Calculations on the reaction OctSH → C8H17S* + H* (OctSH = 1-octanethiol) on pristine W(110) (1.48 nm² cell) with RPBE//r2SCAN+rVV10 (remark: r2SCAN+rVV10 missed its lab check on barriers; crowded by its periodic images) yield a surface reaction barrier starting from the adsorbed state of 0.10 eV and an apparent activation energy relative to the separated reactants of -0.21 eV.

Calculations on the reaction SiH3Cl(g) → SiH3* + Cl* (dissociative adsorption) at the two atoms of one dimer (bare Si and bare Si) on H/Si(001)-(2×1), H-covered everywhere but the reaction site (2.36 nm² cell) with HSE06-D3(BJ)//r2SCAN+rVV10 with a ωB97M-V cluster correction (remark: r2SCAN+rVV10 missed its lab check on barriers) yield a barrier height referenced to the adsorbed state of 0.31 eV, a TS energy vs. separated reactants of -0.31 eV, a barrier for the reverse reaction of 2.22 eV and a maximum uphill energy along the reaction pathway, from any state to any later one of 0.31 eV.

Calculations on the reaction O-Hf(NMe2)3* + H2O → O-Hf(NMe2)2(OH)* + HNMe2 (co-reactant's ligand exchange; following O-H* + Hf(NMe2)4 → O-Hf(NMe2)3* + HNMe2; the grafted Hf is bonded to two O of the surface) on hydroxylated monoclinic HfO2(-111), with 2.3 terminal OH and 2.3 bridging OH per nm² (1.31 nm² cell) with RPBE//r2SCAN+rVV10 (remark: r2SCAN+rVV10 missed its lab check on barriers; the barrier may be largely the molecule's release from another site) yield a barrier height referenced to the adsorbed state of 1.24 eV, a TS energy vs. separated reactants of 0.63 eV and an Ea,rev (from adsorbed products) of 1.47 eV.

Calculations on the reaction SiMe2(C2H4CF3)(NMe2) → SiMe2(C2H4CF3)* + NMe2* (SiMe2(C2H4CF3)(NMe2) = (dimethylamino)dimethyl(3,3,3-trifluoropropyl)silane) on bare Cu(111) (0.88 nm² cell) with r2SCAN+rVV10 (remark: this method missed its lab check on barriers; crowded by its periodic images) yield a surface reaction barrier starting from the adsorbed state of 1.80 eV and an apparent activation energy relative to the separated reactants of 0.67 eV.

With r2SCAN+rVV10, we obtain for the reaction La-O + H2O → La-OH + H-O of one molecule with one La-O bond in amorphous LaAlO3 (at one 2.5 Å bond picked as typical, with the attacked La bonded to 8 O, and the leaving O to 1 Al and 3 La at angles of 92°, 98° and 104° to the bond) (remark: barely checked against measurements; a learned potential made the glass; other bonds change too; probably about 0.2 eV too low, to judge by coupled cluster on molecules; the search is unsure in glasses with a metal; includes the molecule's move from another atom, where it may react more easily; the attacked bond doesn't fully break; a higher saddle may lie on the way) an activation energy relative to the molecule's lowest-energy state next to the bond of 0.93 eV.

With optB88-vdW//r2SCAN+rVV10, we obtain for the reaction C6H6N* + H* → aniline at a full inhibitor layer of aniline (bound by aniline + OH* → C6H6N* + H2O; 4.3 per nm²) on amorphous InGaZnO4 with 6.9 OH/nm² (1.16 nm² cell) (remark: r2SCAN+rVV10 missed its lab check on layers' densities and losses; one patch of a glass that a learned potential made; the slab has a lower form) an energy barrier of 1.52 eV, a reaction energy with products adsorbed of 0.56 eV, an overall reaction energy to the desorbed, non-interacting products of 1.62 eV and a desorption energy E_des of the gas-phase product of 1.06 eV.

Calculations on the reaction O-H* + Si(nBu)(OH)3 → O-Si(nBu)(OH)2* + H2O (Si(nBu)(OH)3 = butyltrihydroxysilane) on amorphous Al2O3 with 7.2 OH/nm² (1.11 nm² cell) with HSE06-D3(BJ)//r2SCAN+rVV10 (remark: r2SCAN+rVV10 missed its lab check on barriers; a lower path may exist; one patch of a glass that a learned potential made; the saddle covers only part of the step; the slab has a lower form) yield a surface reaction barrier starting from the adsorbed state of 1.26 eV and an apparent activation energy relative to the separated reactants of -0.80 eV.

Calculations on the reaction N-H* + AlH3(NMe3) → N-AlH2(NMe3)* + H2 (AlH3(NMe3) = trihydrido(trimethylamine)aluminium) on amorphous Si3N4 with 4.3×10¹⁴ cm⁻² NH2 and 4.3×10¹⁴ cm⁻² NH (1.16 nm² cell) with rev-vdW-DF2//r2SCAN+rVV10 (remark: r2SCAN+rVV10 missed its lab check on barriers; its edge-sharing tetrahedra may be unusually reactive; one patch of a glass that a learned potential made; the slab has a lower form) yield a surface reaction barrier starting from the adsorbed state of 1.29 eV and an apparent activation energy relative to the separated reactants of 0.29 eV.

With rev-vdW-DF2//r2SCAN+rVV10, we obtain for the reaction OH* + ethanedithiol → C2H5S2* + H2O (ethanedithiol = 1,2-ethanedithiol) on model SiOCH: methylated a-SiO2, 2.8 Si-CH3 nm⁻², 1.4 OH nm⁻² (1.45 nm² cell) (remark: r2SCAN+rVV10 missed its lab check on barriers; a lower path may exist; one patch of a glass that a learned potential made; the slab may have a lower form) a surface reaction barrier starting from the adsorbed state of 1.71 eV and an apparent activation energy relative to the separated reactants of 0.93 eV.

With RPBE//r2SCAN+rVV10, we obtain for the reaction GeH3* → GeH2* + H* (decomposition of an adsorbed fragment; the group's H moves to a surface Si atom that is three or more bonds from its site, and its Ge atom bonds to a surface Si atom that is two bonds from its site) at the two atoms of one dimer (Si-GeH3 and Ge-H) on otherwise unpassivated Si(001)-(2×1) (2.36 nm² cell) (remark: r2SCAN+rVV10 missed its lab check on barriers; a bare dimer is flat rather than buckled in some state; a lower path may exist; a spin crossing wasn't calculated; a structure isn't fully relaxed; other bonds change too; the saddle covers only part of the step) an energy barrier of 0.92 eV.

Calculations on the reaction SiCl4(g) → SiCl3* + Cl* (dissociative adsorption) at two neighbouring atoms of a step's edge (bare C and bare C) on otherwise H-covered 4H-SiC(0001) with bilayer steps (2.62 nm² cell) with rev-vdW-DF2//r2SCAN+rVV10 (remark: r2SCAN+rVV10 missed its lab check on barriers; a spin crossing wasn't calculated) yield a barrier height referenced to the adsorbed state of 1.29 eV, a TS energy vs. separated reactants of 0.94 eV, a barrier for the reverse reaction of 2.30 eV and a maximum uphill energy along the reaction pathway, from any state to any later one of 1.29 eV.

Calculations on the reaction HfCp2Cl2 → Hf(C5H5)Cl2* + C5H5* (HfCp2Cl2 = dichlorobis(cyclopentadienyl)hafnium) on pristine Pt(111) (1.07 nm² cell) with r2SCAN+rVV10 (remark: this method missed its lab check on barriers; a lower, reacted state exists; its electronic state is in doubt; the saddle covers only part of the step; the saddle may be that of another motion) yield a surface reaction barrier starting from the adsorbed state of 0.47 eV.

With HSE06-D3(BJ)//r2SCAN+rVV10, we obtain for the reaction HfCp2Cl2 → Hf(C5H5)2Cl* + Cl* (HfCp2Cl2 = dichlorobis(cyclopentadienyl)hafnium) on amorphous WO3 with 4.1 OH per nm² (a model of tungsten's native oxide) (1.46 nm² cell) (remark: r2SCAN+rVV10 missed its lab check on barriers; a lower path may exist; one patch of a glass that a learned potential made) a surface reaction barrier starting from the adsorbed state of 0.46 eV and an apparent activation energy relative to the separated reactants of -0.78 eV.

With ωB97M-V//r2SCAN+rVV10, we obtain for the ligand transfer O* + SF4 → O-SF3* + F*, which hands F to a top In atom (originally bonded to 5 O) on clean In2O3(111), bixbyite (D5_3) structure (1.78 nm² cell) (remark: not checked against measurements; a lower path may exist; the ligand ends on another atom) an E(TS) − E(adsorbed state) of 0.12 eV, an ETS relative to the separated reactants of -0.74 eV and an effective activation energy Ea,eff (largest uphill climb from any state to a later one) of 0.12 eV.

Calculations on the etch step (*Ge)GeCl3 → *GeCl + GeCl2(g) (GeCl2 leaving; once the site has reacted with 2 HCl) on Ge(111) with one Cl bonded to every outermost Ge atom (1.25 nm² cell) with RPBE//r2SCAN+rVV10 (remark: r2SCAN+rVV10 missed its lab check on barriers; includes the strain of a crowded layer; its electronic state is in doubt) yield a reaction barrier of -0.44 eV, a reverse activation barrier relative to the adsorbed products of 0.98 eV and an overall barrier including desorption (largest rise from any state to a later one) of 0.00 eV.

Calculations on the reaction Ru(dmbd)(CO)3 → RuC9H10O3* (in which its C bonds to the surface's N; Ru(dmbd)(CO)3 = tricarbonyl(2,3-dimethylbutadiene)ruthenium) on TiN(100) (clean surface) (1.16 nm² cell) with r2SCAN+rVV10 (remark: this method missed its lab check on barriers) yield a surface reaction barrier starting from the adsorbed state of 0.71 eV and an apparent activation energy relative to the separated reactants of -1.08 eV.

Calculations on the reaction Ru(tmm)(CO)3 → Ru(tmm)(CO)2* + CO* (Ru(tmm)(CO)3 = tricarbonyl(trimethylenemethane)ruthenium) on bare Mo(110) (1.12 nm² cell) with rev-vdW-DF2//r2SCAN+rVV10 (remark: r2SCAN+rVV10 missed its lab check on barriers; a lower path may exist; the adsorbed molecule has a nearly broken bond) yield a surface reaction barrier starting from the adsorbed state of 0.39 eV.

Calculations on the reaction SiH2Cl* → SiH2* + Cl* (further dissociation; following SiH2Cl2 → SiH2Cl* + Cl*; the grafted Si is bonded to two Ir of the surface) on pristine Ir(111) surface (1.02 nm² cell) with RPBE//r2SCAN+rVV10 (remark: not checked against measurements; a ligand had already left the adsorbed group, unlike in the equation; the starting fragment isn't quite the equation's) yield an energy barrier of 0.25 eV and a barrier for the reverse reaction of 0.11 eV.

With optB88-vdW//r2SCAN+rVV10, we obtain for the reaction [C4H10O3P]H* + MoCl5 → [C4H10O3P]MoCl4* + HCl at a full inhibitor layer of butylphosphonic acid (bound by BuPO3H2 → PC4H10O3* + ½ H2; 5.7 per nm²) on pristine Ru(0001) (1.57 nm² cell) (remark: not checked against measurements; from a constrained structure, not a true saddle; the adsorbed precursor is ionized, so this holds only at about one per cell; the reference layer relaxed to a lower form) a surface reaction barrier starting from the adsorbed state of 4.31 eV.

With RPBE//r2SCAN+rVV10, we obtain for the reaction NH2* + H* → NH3(g) (recombinative desorption) at an adatom and the nearest rest atom (N-H and In-NH2) on otherwise hydrogen-terminated InN(0001) 2×2 surface with nitrogen adatoms (1.30 nm² cell) (remark: r2SCAN+rVV10 missed its lab check on barriers) an energy barrier of 1.66 eV and an Ea,rev (from adsorbed products) of 0.34 eV.

With PBE0-D3(BJ) on r2SCAN+rVV10 geometries, we obtain for the reaction Si-Si + HF → Si-F + H-Si of one molecule with one Si-Si bond in H12Si108 model of a-Si:H with 10% H (at the bond with the lowest transition state found) (remark: barely checked against measurements; a learned potential made the glass; probably about 0.2 eV too low, to judge by coupled cluster on molecules) an activation energy relative to the molecule's lowest-energy state next to the bond of 0.37 eV.

With RPBE//r2SCAN+rVV10, we obtain for the ligand transfer F* + GaCl3 → Cl* + GaFCl2, which hands Cl to a top Al atom (originally bonded to 5 F) on (01-12) surface of α-AlF3 at its pentacoordinate site (1.92 nm² cell) (remark: r2SCAN+rVV10 missed its lab check on barriers; no saddle was found; the ligand ends on another atom) an E(TS) − E(adsorbed state) of 0.87 eV.

Calculations on the reaction Te (adatom) + Si (top layer) → Te (top layer) + Si (adatom) (an adatom's exchange into the top layer) on clean Si(001)-2×1, strained by +1.5% in its plane (2.44 nm² cell) with rev-vdW-DF2//r2SCAN+rVV10 (remark: not checked against measurements; a bare dimer is flat rather than buckled in some state; a lower path may exist; a structure isn't fully relaxed; on this stretched face a flat dimer may be lower) yield an energy barrier of 2.03 eV and a barrier for the reverse reaction of 1.31 eV.

With HSE06-D3(BJ)//r2SCAN+rVV10, we obtain for the reaction BuSH → SBu* + H* (by S-H scission; BuSH = butanethiol) on amorphous TiO2 with 4.1 OH/nm² (1.46 nm² cell) (remark: r2SCAN+rVV10 missed its lab check on barriers; one patch of a glass that a learned potential made) a surface reaction barrier starting from the adsorbed state of 0.39 eV and an apparent activation energy relative to the separated reactants of -0.87 eV.

With HSE06-D3(BJ)//r2SCAN+rVV10, we obtain for the reaction O-H* + SiMe3(NMe2) → O-SiMe3* + HNMe2 (first ligand exchange) on wurtzite-phase ZnO(0001) ALD starting surface with 5.6 bridging hydroxyls (OH) per nm² (1.08 nm² cell) (remark: r2SCAN+rVV10 missed its lab check on barriers; a higher saddle may lie on the way; a more strongly bound state lies off this path; the polar slab has an unscreened field) a barrier height referenced to the adsorbed state of 0.81 eV and an overall energy barrier including desorption (largest rise from any state to a later one) of 0.81 eV.